Simulation summary

| crystal | symmetry | theory | remark | top zone-centre optical mode [cm-1] |
|---|---|---|---|---|
| B2PAs | P-4m2 | PBEsol | without LO-TO splitting | 756 |